Simulation summary

HSE06 + transition-state theory with r2SCAN prefactors run on interstitial H in amorphous InGaZnO4 of low density (4.75 g/cm³), 168-atom sample no. 3 (remark: a learned potential made the glass; the activation energy is too high, to judge by measurements) finished: log10 D (cm²/s) at 100 °C, E_F at the CBM, with trapping in charge state -1 = -22.6, log10 D (cm²/s) at 200 °C, E_F at the CBM, with trapping in charge state -1 = -18.1, log10 D (cm²/s) at 300 °C, E_F at the CBM, with trapping in charge state -1 = -15.3, log10 D (cm²/s) at 400 °C, E_F at the CBM, with trapping in charge state -1 = -13.2
LAK ΔSCF on r2SCAN geometries run on amorphous Ga2O3, O atom (of a hydroxyl; neighbours Ga at 1.92 Å (which has 3 O), Ga at 1.96 Å (5 O); H at 0.978 Å; 0.98 Å from the defect) at interstitial H (charge -1; as a hydroxyl; nearest metals Ga at 2.5 Å, Ga at 2.5 Å, Ga at 2.8 Å, Ga at 2.9 Å and Ga at 3.1 Å) (remark: a learned potential made the glass; metals trap two of the electrons; without the cell's charged background, about 0.2 eV higher per unit of positive charge) finished: O 1s XPS binding energy shift vs. the mean over O atoms in the defect-free film = 0.41 eV
binary-encounter-Bethe (BEB) theory on G0W0 levels//ωB97X-D3(BJ) run on gaseous Rh(dmae), name: (2-dimethylaminoethoxo)rhodium (remark: not checked against measurements; a ground state's spin is unsure; spin-contaminated) finished: electron-impact total ionization cross section (TICS) at 50 eV = 24.5 Å², electron-impact total ionization cross section (TICS) at 70 eV = 25.6 Å², electron-impact total ionization cross section (TICS) at 100 eV = 24.9 Å², electron-impact total ionization cross section (TICS) at 200 eV = 20.0 Å², electron-impact total ionization cross section (TICS) at 500 eV = 11.9 Å², electron-impact total ionization cross section (TICS) at 1000 eV = 7.22 Å²
G0W0@ωB97X-D3(BJ)//ωB97X-D3(BJ) run on gaseous Al(NH2), name: amidoaluminium finished: negative of the energy of occupied level 1 relative to vacuum, counted from the highest, degenerate levels grouped = 8.5 eV
HSE06 + transition-state theory with r2SCAN prefactors run on interstitial H in amorphous In-Si oxide (In:Si = 14:1), 152-atom sample no. 2 (remark: a learned potential made the glass; the activation energy is too high, to judge by measurements on In-Ga-Zn oxides) finished: log10 of the defect diffusion coefficient in cm²/s for charge state +1 at 100 °C = -16.7, log10 of the defect diffusion coefficient in cm²/s for charge state +1 at 200 °C = -13.6, log10 of the defect diffusion coefficient in cm²/s for charge state +1 at 300 °C = -11.6, log10 of the defect diffusion coefficient in cm²/s for charge state +1 at 400 °C = -10.1
RPBE//rev-vdW-DF2 run on reaction SiCl₄* → SiCl₃* + Cl* on Ni-terminated δ-Ni₂Si(100) (axes b < a < c) precovered with 15.3 Si per nm², A = 1.05 nm² (remark: it binds differently on the clean surface; the clean surface's value is doubtful) finished: transition-state energy relative to that on the clean surface, both referenced to the gas phase = 0.59 eV
HSE06 on r2SCAN geometries run on amorphous oxide of Ga and Zn in the atomic ratio 5:1, H atom (neighbours Ga at 1.57 Å (which has 3 O), Ga at 2.18 Å (4 O); nearest O at 2.48 and 2.58 Å) at an O vacancy holding two H (charge +2; as one H on metal and a hydroxyl; the missing O was bonded to 2 Ga and 1 Zn; nearest metals Ga at 1.8 Å, Ga at 2.1 Å, Zn at 2.5 Å, Ga at 2.9 Å and Ga at 3.1 Å) (remark: such values missed their lab check, which had only other elements; a learned potential made the glass) finished: nuclear quadrupole coupling constant C_Q of ²H = 0.087 MHz, quadrupolar asymmetry = 0.02
r2SCAN molecular dynamics run on reconstructed bare monoclinic HfO₂(001) with O then replaced by 2 Br at 2.8 per nm², recoil ejection of Br from the surface, single recoil event of 5.589 eV, outermost Br knocked outward at 0° to the surface normal, 1 Br-Hf bond to the substrate, 1.06 nm² supercell at 0 K (remark: the fragment may still share charge with the slab where its flight was stopped) finished: increase in potential energy at t = 15.37 fs = 0.88 eV, increase in potential energy at t = 32.37 fs = 2.01 eV, increase in potential energy at t = 50.37 fs = 2.87 eV, increase in potential energy at t = 71.37 fs = 3.57 eV, increase in potential energy at t = 95.37 fs = 4.11 eV, increase in potential energy at t = 122.37 fs = 4.40 eV
r2SCAN on HSE06 geometries run on HfZrO4 (space group Pc), F on O's site next to W on Hf's site, polar orthorhombic phase, Hf and Zr in alternate (001) planes, charge -1, spin 1, on the O site with 2 Hf and 1 Zr at a mean 2.11 Å, about C1 symmetry, nucleus: Zr with 7 O at 2.07 to 2.34 Å and 1 W at 2.81 Å, 2.81 Å from the atom with the most spin finished: site spin magnetisation (Voronoi-cell integration) = -0.070 electrons
DFT-r2SCAN run on amorphous oxide of In and Zn in the atomic ratio 1:2, Zn atom (bonded to 5 O; to 4 O without the defect; 3.16 Å from the defect) at interstitial H (charge -1; as a hydroxyl; nearest metals Zn at 2.5 Å, In at 2.8 Å, Zn at 2.9 Å, Zn at 3.1 Å and In at 3.1 Å) (remark: not checked against measurements; a learned potential made the glass; it may ionize in a larger cell; metals trap two of the electrons, and in HSE06 such forms are almost never as stable as charge +1; without the cell's charged background, about 0.2 eV higher per unit of positive charge; with the core hole its sign may differ) finished: Zn 1s binding energy shift in the initial-state approximation, relative to the Zn mean in the pristine film = -0.20 eV, Zn 1s BE shift (initial state only, same atom, defective minus pristine) = 0.09 eV
rev-vdW-DF2//r2SCAN+rVV10 run on NF₃ adsorbed on hydroxylated wurtzite ZnO(0001) with 5.6 bridging OH per nm², coverage 0.92 per nm², reacted: split into NO (with O from the surface, on O) and 3 × F (on Zn), 3 F-N bonds opened (remark: not checked against measurements; the slab has an unscreened polarization field; other products may be lower) finished: reactive adsorption energy from the gas (negative if exothermic) = -5.75 eV
DFT-r2SCAN run on monoclinic ZrO₂, Feᵢ center, defect charge +3, spin magnetic moment 3 μ_B finished: smallest eigenvalue of the on-site force-constant matrix of Fe = 9.7 eV/Å², on-site IFC of Fe (intermediate axis) = 35.3 eV/Å², on-site spring constant k_max of iron in the direction of greatest stiffness = 37.8 eV/Å²